First-principles data

| compound | space group | case | method | remark | result |
|---|---|---|---|---|---|
| β-Si3N4(0001) with 6.0 NH2 and 6.0 NH per nm² | - | C atom (in a molecule with no bond to the surface; bonded to 3 H and N; one of 8 alike) of intact adsorbed Ti(NMe2)4, coverage 0.67 per nm² | r2SCAN ΔSCF on r2SCAN+rVV10 geometries | not checked against measurements | C 1s BE shift, ref. C bonded to 3 H and N in gaseous Ti(NMe2)4, averaged over 8 such atoms -0.92 eV; initial-state part of the C 1s shift (relative to C bonded to 3 H and N in gaseous Ti(NMe2)4, a mean over 8 such atoms) 0.00 eV; final-state (screening) part of the C 1s shift (relative to C bonded to 3 H and N in gaseous Ti(NMe2)4, a mean over 8 such atoms) -0.92 eV |
| zirconium(IV) silicate (ZrSiO4) | I4_1/amd | point defect Au_Zr, Δμi = 0 for all elements, relative to the elemental phases | HSE06 hybrid DFT | a hybrid suits this metal reservoir poorly; not checked against measurements | charge-state -1 formation energy (EF at the VB maximum) 17.03 eV; charge-state -2 formation energy (EF at the VB maximum) 19.66 eV; charge-state -3 formation energy (EF at the VB maximum) 24.27 eV |
| the third intermediate in the aqueous cleavage of the Si-N bond of Si(NH2)2(OH)-NHSiH3 (a cluster model of silicon nitride) by water | - | 1 further explicit water, in pure water, associative path; at this point: adduct | ωB97M-V/SMD//B3LYP-D4 | - | Wiberg bond index of the Si–N bond to the leaving group 0.36; IAO atomic charge at the Si centre 1.75 e; IAO partial charge of the leaving nitrogen atom -0.93 e |
| gaseous WCl4Br | - | name: bromotetrachlorotungsten | G0W0@ωB97X-D3(BJ)//ωB97X-D3(BJ) | not checked against measurements | binding energy of occupied level 1 counted down from the HOMO, degenerate levels counted once 8.7 eV; binding energy of occupied level 2 counted down from the HOMO, degenerate levels counted once 10.6 eV; binding energy of occupied level 3 counted down from the HOMO, degenerate levels counted once 10.9 eV; binding energy of occupied level 4 counted down from the HOMO, degenerate levels counted once 11.3 eV; binding energy of occupied level 5 counted down from the HOMO, degenerate levels counted once 11.3 eV; binding energy of occupied level 6 counted down from the HOMO, degenerate levels counted once 11.7 eV |
| the reaction Al(N(CH3)2)2(EtCp)* → Al(N(CH3)2)(EtCp)* + N(CH3)2* on Al-terminated RuAl(100) | - | - | harmonic transition-state theory on rev-vdW-DF2 | this method missed its lab check on barriers; an adsorbate's ring lies on the surface, and has nearly left its metal | log10(kf/s⁻¹) at 200 °C 4.2; log10(kf/s⁻¹) at 300 °C 5.8; log10(kf/s⁻¹) at 400 °C 7.0 |
| O interstitial defect near the Al2O3–GaN(0001) interface | - | 0.0 Å into the GaN from interface 2, the N face, (000-1), of GaN against Al2O3, bonded to 3 Ga at charge +2, bonded to 3 Al at charge -2 | HSE06 hybrid DFT | one site in one model; the defect moves or rebonds away from this site; its depth differs with its charge; this method missed its lab check | a_iso (14N, atom with the most spin, q = +1) 19.1 MHz |
| substitutional Ca on the W site in freestanding 2H-WS2 monolayer | - | - | dielectric-dependent range-separated hybrid r2SCAN | a further charge may be stable | highest stable charge state 1 e; lowest stable charge state -2 e |
| tantalum disilicide (TaSi2) | P6_222 | phosphorus trapped by the tantalum vacancy, 7 Si and 2 Ta around P, counting Ta vacancy formation relative to pure Ta, P supplied by PH3 with loss of H2 | r2SCAN meta-GGA | not checked against measurements | solution energy without ZPE correction 4.66 eV; zero-point-corrected energy of solution ΔE_sol 4.46 eV |
| rutile TiO2 with 1 Zn for Ti and 2 interstitial H in 16 formula units | - | lowest arrangement found, stress-free, space group P-1, the ideal rutile cell's axes a ≤ b, single domain at 0 K and fixed strain | DFT-LDA | the same calculation in r2SCAN+rVV10 missed its lab check; the rutile cell can't hold a distortion that may lower it; functionals disagree over twofold along one direction; functionals disagree on whether it's polar; undoped rutile TiO2 comes out much too soft | orientationally averaged static dielectric constant 138; static dielectric tensor component εaa 87.6; static dielectric tensor component εbb 113; static relative permittivity along the c axis 212 |
| the reaction Ni(CH2CHCH2)(Cp)* → Ni(CH2CHCH2)* + (Cp)* on Ni-terminated δ-Ni2Si(100) (axes b < a < c) precovered with 22.9 Ni per nm² | - | 1.05 nm² cell | rev-vdW-DF2 | this method missed its lab check on clean surfaces' barriers; the program warned about an electronic state | TS energy vs. gas-phase reactant -3.71 eV |
| bare monoclinic HfO2(-111) | - | surface O atom (bonded to H and 2 Hf; 0.1 Å above the adsorbate-free surface's top heavy atom) beside reacted SiMe3(OH) (split into C3H9OSi (on Hf) and H (on O)), coverage 0.76 per nm² | r2SCAN ΔSCF on r2SCAN+rVV10 geometries | its lab check passed, but had no case like this; other products may be lower | O 1s BE (vs. E_vac of the adsorbate-free surface, one-point calibration to experiment) 537.13 eV; O 1s binding energy shift relative to the substrate peak 1.65 eV; initial-state contribution to the O 1s core-level shift relative to the substrate peak 0.52 eV; O 1s core-level shift from the substrate line (final-state part only) 1.13 eV |
| hafnon (hafnium(IV) silicate) | - | P_Si-P_Si associate, lowest-energy configuration for each charge state | r2SCAN meta-GGA | the pair may not be bound; not checked against measurements | lowest of the three principal elastic dipole components, charge -2, Fermi level pinned to the VBM (positive = lattice dilation) 4.5 eV; second-largest principal value of the elastic dipole tensor Pij at q = -2 with the Fermi level at the valence band edge (positive sign for expansion) 16.3 eV; largest principal value of the elastic dipole tensor in charge state -2 with the Fermi level at the VBM (positive for lattice expansion) 17.7 eV |
| gaseous Co(SiH3)(CO) | - | name: carbonyl(silyl)cobalt | G0W0@ωB97X-D3(BJ)//ωB97X-D3(BJ) | not checked against measurements | binding energy of occupied level 7 counted down from the HOMO, degenerate levels counted once 11.0 eV; binding energy of occupied level 8 counted down from the HOMO, degenerate levels counted once 11.3 eV; binding energy of occupied level 9 counted down from the HOMO, degenerate levels counted once 11.4 eV; binding energy of occupied level 10 counted down from the HOMO, degenerate levels counted once 16.4 eV; binding energy of occupied level 11 counted down from the HOMO, degenerate levels counted once 16.5 eV; binding energy of occupied level 12 counted down from the HOMO, degenerate levels counted once 16.7 eV |
| bare MgO(100) | - | F atom (bonded to C; F-C 1.37 Å; one of 3 alike) of intact adsorbed hexafluoroacetylacetone (enol), coverage 0.71 per nm² | r2SCAN+rVV10 | at best metastable, as a reacted form is lower; a bond of the surface opens | height z (z = 0 at the top heavy atom of the adsorbate-free surface) 2.5 Å |
| clean α-Al2O3(0001) surface | - | ligand transfer O* + BF3 → O-BF2* + F*, which hands F to a top Al atom (originally bonded to 3 O), lateral cell area of 1.37 nm² | rev-vdW-DF2//r2SCAN+rVV10 | not checked against measurements; other bonds change too | reaction energy from the separated reactants to the product -2.37 eV |
| H-terminated diamond(111), one H per top-layer C atom | - | etch step (*C)3CH + HCl(g) → (*C)3CCl + H2(g) (HCl replacing H), periodic slab with a lateral area of 0.88 nm² | RPBE//r2SCAN+rVV10 | not checked against measurements | initial-state adsorption energy Ead (negative for binding) 0.04 eV; E_rxn (non-interacting products minus non-interacting reactants) 0.99 eV; energy change on forming the adsorbed products from the separated reactants 1.01 eV; desorption energy of the gas-phase product -0.02 eV |
| SiO2(101) (α-cristobalite, 4.9 single silanols/nm²) | - | band of the antisymmetric Hf-Cl stretch of Cl bonded to Hf (one mode per cell) at the reacting site before the step O-HfCl3* + H2Se → O-HfCl2(SeH)* + HCl (earlier: HfCl4 binds at O-H and loses Cl as HCl), lateral cell size 1.6 nm² | DFT (PBEsol) | not checked against measurements; less sure, as it couples to atoms that were held; rough, from few k-points | in-plane IR intensity per cell (x + y) 140 km/mol |
| cadmium(II) selenide (CdSe) | P6_3mc | wurtzite, uniaxial tension along [0001], all other stress components relaxed | RPBE | - | true tensile stress at 13.8% strain 5.28 GPa; true tensile stress at 15% strain 4.94 GPa |
| beta-gallium sesquioxide | - | Be_Ga-Be_Ga associate, charge -1, spin 1/2, on the Ga site with 4 O at a mean 1.84 Å and the Ga site with 4 O at a mean 1.84 Å, about Cs symmetry, nucleus: O with 1 Be at 1.64 Å and 2 Ga at 1.90 to 1.93 Å, 2.7 Å from the atom with the most spin, mean of 2 alike | PBEsol on HSE06 geometries | - | isotropic ¹⁷O HFCC -1.62 MHz; A_dip(¹⁷O) (A∥ = A_iso + 2A_dip) -7.58 MHz; ¹⁷O quadrupolar coupling constant CQ 4.37 MHz; integrated spin magnetization in the atom's Voronoi volume 0.047 electrons |
| ordered Hf0.5Zr0.5O2 | Pc | point defect Cr_Hf, polar orthorhombic phase, Hf and Zr in alternate (001) planes, charge 0, spin 1, about C1 symmetry, nucleus: O with 1 Cr at 1.79 Å, 1 Hf at 2.32 Å and 1 Zr at 2.32 Å, 1.79 Å from the atom with the most spin | r2SCAN on HSE06 geometries | - | ¹⁷O quadrupolar coupling constant CQ 4.13 MHz; integrated spin magnetization in the atom's Voronoi volume -0.046 electrons |
| bare C54-phase TiSi2(001) | - | Hf atom (bonded to H, 3 N and C, and to 2 Si of the surface) of intact adsorbed HfCp(NMe2)3, surface coverage 0.64 nm⁻² | r2SCAN ΔSCF on r2SCAN+rVV10 geometries | its lab check passed, but had no case like this; the thin slab distorts; the surface is metastable, as it has a lower form; partly dissociated, with a bond stretched by over 18%; its calibration, in a metal, may not carry over; at best metastable, as a reacted form is lower; less sure for a transition metal in a compound | Hf 4f7/2 core-level binding energy relative to EF (calibrated against one experimental peak) 15.27 eV |
| bare (111)-oriented iridium surface | - | surface Ir atom (bonded to H and 9 Ir, and to Al of the adsorbate; 0.1 Å above the adsorbate-free surface's top heavy atom) beside the adsorbed product of the step AlHMe2 → AlMe2* + H*, surface coverage 0.98 nm⁻² | PBEsol ΔSCF on r2SCAN+rVV10 geometries | its lab check passed, but had no case like this; the product may have lower forms | Ir 4f7/2 core-level binding energy relative to EF (calibrated against one experimental peak) 60.35 eV; Ir 4f7/2 binding energy shift relative to the substrate peak -0.46 eV |
| single F-for-O substitution in an amorphous oxide with cation composition In:Ga:Zn = 2:3:1 | - | at the oxygen site bound to gallium at 1.87 and 1.93 Å and to indium at 2.18 Å before defect formation | HISS | a learned potential made the glass; not checked against measurements; one site in one model | transition level ε(+1/-1) measured down from the CBM -0.91 eV |
| oxygen vacancy in amorphous In–Zn–O (In:Zn = 1:3) | - | mean over samples | HSE06 hybrid DFT | a learned potential made the glass; not checked against measurements; the RPA puts such levels lower in energy; some of its traps are shallow in r2SCAN, and may ionise in a larger cell | Ec − E(+2/0), lowest-energy site for each charge state -0.39 eV |